Computed values

BiSnIn3 [C2/m] was studied in DFT (PBEsol) (remark: without LO-TO splitting), where its top zone-centre optical mode equals 107 cm⁻¹.
Within DFT (r2SCAN), the In_Al defect in Al2CS [P-4m2] (1-in-16 replacement) is found to have an a-axis lattice constant of 3.464 Å, a c of 5.158 Å, an average of the 2 shortest interatomic distances from the doping site of 2.176 Å and a change in average atomic volume of 2.033 %.
a (11-20)-oriented Ga2RuCa surface [R-3m] (6.3 Å slab) was studied in DFT (PBEsol), where its surface energy σ equals 1.40 J m-2.
NiSrBaF6 [P3m1] was studied in PET-OMat-S (machine-learned potential), where its highest zone-center phonon frequency of the computed cell equals 448.9 cm⁻¹.
Within DFT (PBEsol), Ni substituting for Pt in ScHfPt [Pnma] (1 in 8) is found to have a ΔE_sub of 1.66 eV.
Within DFT (r2SCAN), Sr2GdRuO6 [P21/c] (remark: not the ground state) is found to have a maximum site-projected spin moment of 6.904 Bohr magnetons.
a (110)-oriented GaCoMn surface [I4mm] (4.2 Å slab) was studied in DFT (PBEsol), where its surface energy σ equals 1.66 J m-2.
B19 RhMo was studied in optB88-vdW (remark: doubtful: it includes the strain energy of another functional's geometry), where its E_form equals -0.19 eV/atom.
Within DFT (PBEsol), a (001)-oriented PtY3 surface [Pnma] (6.4 Å slab) is found to have a surface energy σ of 1.23 J m-2.
Within MVS, ZrCu2Rb2S4 [C2/m] (remark: doubtful: the gap is so narrow that the bands may be inverted) is found to have a hole conductivity effective mass (directional harmonic mean) of 0.819 m_0.
Within rVV10, Sb substituting for Mo in WMoS3Se [P-1] (1 in 4) (remark: doubtful: it relaxed to a cell whose proportions differ from the given one's by over 8%) is found to have a computed largest E_g near the Fermi energy of 0.214 eV and a computed ε(lowest unoccupied) − ε(highest occupied) of 0.000 eV.
A neutral In vacancy in ZrZnInAl [Pmmm] (32-atom cell) was studied in hybrid DFT (HSE06), where its electronic DOS in a window of about ±0.4 eV centered on the Fermi energy equals 0.247 states/eV per atom.
Within hybrid DFT (HSE06), a (110)-oriented YK2O6I surface [Fm-3m] (5.8 Å slab) is found to have a surface energy σ of 1.13 J m-2.
Within WC, the V_N^{×} defect (site 2 of 2) in Al2NP [P3m1] (pure-element reservoirs, 32-atom supercell) (remark: doubtful: it includes the strain energy of another functional's geometry) is found to have a defect formation enthalpy ΔH_f of 3.99 eV.
The V_Au^{×} defect in CuAuCa2 [P4/mmm] (32-atom supercell) was studied in DFT (r2SCAN), where its electronic DOS in a window of about ±0.4 eV centered on the Fermi energy equals 0.633 states/eV per atom.
The (010) surface of CuCdGaS3 [Cm] (7.7 Å film) was studied in DFT (PBEsol), where its IP equals 5.30 eV.
The Co_Pt^{×} defect in PtCo4Fe3 [I4/mmm] (32-atom supercell) was studied in DFT (LDA), where its electronic DOS in a window of about ±0.4 eV centered on the Fermi energy equals 1.004 states/eV per atom, its spin polarization P close to the Fermi level equals -59.37 %, its total spin moment per cell equals 62.74 Bohr magnetons and its maximum site-projected spin moment equals 2.777 Bohr magnetons.
a (311)-oriented CrMo surface [Fd-3m] (5.4 Å slab) was studied in mBEEF (remark: doubtful: it includes the strain energy of another functional's geometry), where its surface energy σ equals 3.25 J m-2.
The H_i^{×} defect in BiSnCa2O6 [R3] (pure-element reservoirs, 30-atom supercell) was studied in PET-OMAD-S (machine-learned potential), where its defect formation enthalpy ΔH_f equals 0.86 eV.
Al5GaP5As [Pm] was studied in AM05, where its computed largest E_g near the Fermi energy equals 1.372 eV and its computed ε(lowest unoccupied) − ε(highest occupied) equals 1.372 eV.
Within r2SCAN+D3(BJ), a neutral Zn-on-Sc antisite (next to 4 Al, 3 Pd and 1 Zn) in Sc4PdZnAl2 [R-3m] (32-atom cell) is found to have an electronic DOS in a window of about ±0.4 eV centered on the Fermi energy of 0.558 states/eV per atom.
Within SOGGA11, Al2V3Ti5N6 [P3m1] is found to have an electronic DOS in a window of about ±0.4 eV centered on the Fermi energy of 0.576 states/eV per atom.
Within PBEsol+DMFT, the V_N^{×} defect (next to 3 Cr and 3 W) in CrMoW2N4 [P-6m2] (32-atom supercell) is found to have a maximum PM-phase persistent d-shell moment of 0.392 Bohr magnetons and a maximum equal-time d-shell moment of 1.992 Bohr magnetons.
Within DFT (PBEsol), the Si_C defect (next to 2 Nb, 2 Ta and 2 Ti) in ordered TiTa0.5Nb0.5C2 [I4/mmm] (1-in-16 replacement) is found to have a ΔE_sub of 3.74 eV.